NbW2MoS8 (Imm2)
functional: PBE+D3(BJ)
volume per atom: 18 Å^3/atom

LiPbAlAs<sub>2</sub> (Pmmm)
functional: PBE+D3(BJ)
remark: without LO-TO splitting
ω<sub>max</sub>(Γ): 345 cm-1

Na<sub>2</sub>LiSbO<sub>4</sub> (P-6m2), +1% (0001) biaxial strain
functional: MACE-MPA-0 (machine-learned potential)
lowest zone-centre optic mode frequency (negative when imaginary): 95.07 cm-1

β-tridymite SiO<sub>2</sub>, [11-20] axis strained by +2.4%, remaining dimensions unchanged
functional: LAK
remark: doubtful
hole effective mass m<sub>h</sub>* harmonically averaged over directions: 1.519 mₑ

Hf2TaC2N (P-3m1)
functional: PBEsol
formation energy per atom: -1.3 eV atom⁻¹

ordered Ga<sub>0.25</sub>Sc<sub>0.75</sub>N (Pmmm)
functional: rSCAN
formation energy per atom: -1.7 eV atom⁻¹

InLiO (P4/mmm), -2.25% (001) biaxial strain
functional: LDA
volume per atom: 12 Å^3/atom

ScGeGaTe<sub>4</sub>, atomically thin sheet, fixed ScGeSbTe<sub>4</sub> cell
functional: PBEsol
theoretical bandgap energy: 0.0 eV

Ru<sub>2</sub>Ni (P-62m)
functional: PBEsol
ρ × λ parallel to the c axis: 5.457 10⁻¹⁶ Ω m²

S (P3<sub>2</sub>21)
functional: PBE
theoretical E<sub>g</sub> (direct): 2.288 eV

ordered Sr<sub>0.5</sub>Ca<sub>0.5</sub>ZrO<sub>3</sub> (Imm2)
functional: rigid-ion Morse (force field)
volume per atom: 14 Å^3/atom

In<sub>2</sub>NAs (R3m), +0.8% (0001) biaxial strain
functional: PBE
volume per atom: 22 Å^3/atom

cubic Rb<sub>2</sub>KGaF<sub>6</sub>
functional: HSE06
theoretical bandgap energy: 8.1 eV

tetragonal LiAlZr2O6 (No. 123)
functional: PBE
volume per atom: 13 Å^3/atom

Li7TaO6 (R3)
functional: PET-OMAD-S (machine-learned potential)
G<sub>H</sub>: 63.24 GPa
isotropic Young's modulus in the Voigt–Reuss–Hill (VRH) scheme: 155.8 GPa
second-order elastic constant C<sub>11</sub>: 167.7 GPa
second-order elastic constant C<sub>12</sub>: 52.95 GPa
second-order elastic constant C<sub>13</sub>: 62.40 GPa
second-order elastic constant C<sub>33</sub>: 180.3 GPa

AuO<sub>2</sub> (Fmmm)
functional: r2SCAN+rVV10
unit-cell edge length a: 3.030 Å
crystallographic density D<sub>x</sub>: 8.110 g/cm³
average distance from each atom to its closest neighbor: 1.958 Å

ordered In<sub>0.75</sub>Ga<sub>0.25</sub>As<sub>0.25</sub>P<sub>0.75</sub> (Pmm2)
functional: SCAN
remark: doubtful: it includes the strain energy of another functional's geometry
formation energy per atom: -0.3 eV atom⁻¹

Fe<sub>6</sub>Co (C2/m)
functional: PET-OMat-S (machine-learned potential)
remark: without LO-TO splitting
ω<sub>max</sub>(Γ): 300 cm-1

NaCuCdTe<sub>2</sub> (P-4m2)
functional: PBEsol
remark: without LO-TO splitting
ω<sub>max</sub>(Γ): 239 cm-1

ordered Zr<sub>0.5</sub>Ti<sub>0.5</sub>S<sub>2</sub> (R-3m)
functional: r2SCAN
crystallographic density D<sub>x</sub>: 4.092 g/cm³
average distance from each atom to its closest neighbor: 2.498 Å
unit-cell edge length a: 4.651 Å
unit cell dimension c: 17.37 Å
mean distance between the S site and its first-shell neighbors: 2.840 Å

ordered Cd<sub>0.5</sub>Zn<sub>0.5</sub>O (R3m)
functional: MACE-MPA-0 (machine-learned potential)
volume per atom: 15 Å^3/atom

GeSiN<sub>2</sub>O (Cm), uniaxial strain ε = +1% along [010]
functional: PBE
electron effective mass: 0.45 mₑ

MnCoNi2 (Pmmm), -2% uniaxial strain along [100]
functional: MEAM (force field)
energy relative to the unstrained structure: 3.167 meV atom⁻¹
σ (uniaxial, tension positive): -4.625 GPa

KBe<sub>2</sub>BO<sub>3</sub>F<sub>2</sub> (R32), starting from the C2 structure
functional: LDA
remark: doubtful: it includes the strain energy of another functional's geometry
energy difference ΔE with respect to the R32 phase: -0.160 meV atom⁻¹